Simulation summary

When Ga2Al3P3As2 in R3m (-0.75% biaxial strain in the (0001) plane) is calculated with GFN1-xTB (tight binding), the energy relative to the unstrained cell is 1.126 meV/atom and the mean in-plane stress, positive in tension is -1.100 GPa.